Simulation summary

compound, case, functional, remark, peak energy of the proposed pathway relative to the adsorbed products at infinite separation [eV]
"RuCl4* → RuCl3* + Cl* on a RuSi(110) slab (CsCl type, Ru/Si-terminated) with a preadsorbed Si coverage of 14.4 nm⁻²", 0.97 nm² cell, r²SCAN+rVV10//rev-vdW-DF2, "the same calculation in rev-vdW-DF2 missed its lab check on clean surfaces' barriers; the surface itself rearranges; the layer rearranges into a higher form than its reference, and a lower one may exist; an adsorbed state may be short-lived; no saddle was found on the path; may be bound too weakly, as this method favours another spin; further bonds break past the saddle", 4.57